DFT results

an isolated pair of neutral C and Ar atoms, lowest electronic state found, relative to the separate atoms by scalar-relativistic LDA (remark: not checked against measurements) → interaction energy (0.1 Å apart) 8147.0 eV, interaction energy (0.125 Å apart) 5733.7 eV, interaction energy (0.15 Å apart) 4250.4 eV, interaction energy (0.2 Å apart) 2565.0 eV, interaction energy (0.25 Å apart) 1648.6 eV, interaction energy (0.3 Å apart) 1100.4 eV
ZnInGaO4 (space group R3m), Ag on In's site by HSE → lowest stable charge -2 e
biaxially strained (−1.5%) clean Si(001)-(2×1), reaction SiH3CH3(g) → SiH2CH3* + H* (dissociative adsorption) at the two atoms of one dimer (bare Si and bare Si), 2.29 nm² simulation cell by r²SCAN+rVV10 (remark: this method missed its lab check on barriers) → activation barrier (from the adsorbed state) 0.29 eV, transition-state energy (relative to the separated reactants) -0.29 eV, reverse barrier 2.03 eV
reaction cyclo[C(CH3)(NCH3)N(CH3)Si]* → SiN(C(CH3)(NCH3))(CH3)* on Ir(111) by RPBE//rev-vdW-DF2 → activation barrier from the adsorbed reactant 0.52 eV
H interstitial in amorphous In-Zn-O (In:Zn = 1:1), independent structural model 6 with 162 atoms by HISS (remark: a learned potential made the glass; not checked against measurements) → transition level below conduction band (+1/-1, between each charge's most stable site, counting only the hydride at -1) -0.56 eV
surface reaction SiCl(ads) → Cl(ads) + Si(ads) on Cu(111) by harmonic transition-state theory on r²SCAN+rVV10//rev-vdW-DF2 (remark: the same calculation in rev-vdW-DF2 missed its lab check on barriers) → log10 of the forward rate constant in s⁻¹ (200 °C) 6.0, log10 of the forward rate constant in s⁻¹ (300 °C) 7.2, log10 of the forward rate constant in s⁻¹ (400 °C) 8.0, log10 of the backward rate constant in s⁻¹ (300 °C, per site at unit coverages) 8.5
HfO₂(-111) (monoclinic, hydroxylated, 2.3 terminal OH nm⁻² + 2.3 bridging OH nm⁻²), N atom (bonded to 2 C and Si, and to Hf of the surface) of intact adsorbed trimethyl(pyrrolidino)silane, 0.76 nm⁻² coverage by r²SCAN+rVV10 → shortest bond length N-C 1.51 Å, longest bond length N-C 1.52 Å, bond length N-Si 1.83 Å, bond length N-Hf (to the surface) 2.51 Å, height above the adsorbate-free surface's top heavy atom 1.0 Å
Si-adsorbed hcp Ru(10-10) surface with one Si adatom per surface cell, as-cut d12 = 0.78 Å, 92 Å² surface cell by LAK + Boltzmann transport (remark: the same calculation in r2SCAN missed its lab check) → diffuseness 1 - p of electron scattering (share of drift momentum lost, 0 if specular) 0.685, added resistivity times thickness per surface of a thick film (averaged over current directions) 4.63 μΩ cm nm, added resistivity times thickness per surface of a thick film (current along [1-210]) 5.78 μΩ cm nm, added resistivity times thickness per surface of a thick film (current along [0001]) 3.47 μΩ cm nm, diffuse-scattering cross-section per defect 21.0 Å², rise in resistivity times thickness over the clean surface's, scaled to one defect per nm² 1.42 μΩ cm nm
gas-phase reaction Ru(Me-amd)2(CO)2 → Ru(Me-amd)(CH3)(CO)2 + CH3NCNCH3, Me-amd: N,N'-dimethylacetamidinate by CCSD(T)//PBE0-D3(BJ) (remark: not checked against measurements) → reaction enthalpy at 298 K 210.2 kJ/mol
initially bare wurtzite ZnO(10-10) after substituting 2 Br for each of 4.5 O per nm², reaction O(surface) + 2 HBr(g) → 2 Br(surface) + H2O(g), in-plane supercell area: 1.34 nm2 by rev-vdW-DF2//r²SCAN+rVV10 (remark: not checked against measurements; a rebuilt layer, which a real surface needn't reach) → mean reaction energy (from zero up to this coverage) -2.30 eV, mean reaction energy (from 3.0 per nm² up to this coverage) -1.88 eV
oxygen vacancy (V_O) in amorphous gallium zinc oxide with Ga:Zn = 2:1, independent structural model 5 with 168 atoms by DD-PBE0 (remark: a learned potential made the glass; not checked against measurements; corrected for the glass's own relaxation) → transition level below conduction band (+2/0, between each charge's most stable site) 0.76 eV
an isolated pair of neutral Zr and I atoms, lowest electronic state found, positive if the I end is positive by scalar-relativistic r²SCAN → dipole moment (1.4 Å apart) 0.71 D, dipole moment (1.5 Å apart) -0.51 D, dipole moment (1.6 Å apart) -1.38 D, dipole moment (1.8 Å apart) -1.62 D, dipole moment (2 Å apart) -1.65 D, dipole moment (2.2 Å apart) -1.80 D
an O vacancy near the interface of SiO2 on Si(001) (model 2), 1.4 Å into the amorphous SiO2 from interface 1, total charge +1, reaction: Si-H-Si → Si-Si + H on a nearby anion by HSE06 + transition-state theory with a kT/h prefactor (remark: one path at one site in one model; not checked against measurements) → log10 of the zero-point-corrected forward rate per second (at 125 °C) -11.6, log10 of the zero-point-corrected forward rate per second (at 400 °C) -1.3, log10 of the zero-point-corrected reverse rate per second (at 125 °C) -4.8, log10 of the zero-point-corrected reverse rate per second (at 400 °C) 2.6
the gas-phase dissociation Te(SiMe3)Cl → TeCl + SiMe3 by ωB97M-V//ωB97X-D3(BJ) (remark: not checked against measurements) → bond dissociation energy at 0 K 2.90 eV
EtSH adsorbed on β-Si3N4(0001) with 6.0 NH2 and 6.0 NH per nm², intact molecule, surface coverage 0.67 nm^-2 by RPA+rSE@PBEsol//r²SCAN+rVV10 (remark: not checked against measurements) → adsorption energy (negative if bound) -0.39 eV
SiMe2(OMe)2 adsorbed on hydroxylated α-Al2O3(0001), with 15.3 bridging OH per nm², intact molecule, surface coverage 0.73 nm^-2 by RPBE-D3//r²SCAN+rVV10 (remark: not checked against measurements) → adsorption energy (negative if bound) -0.83 eV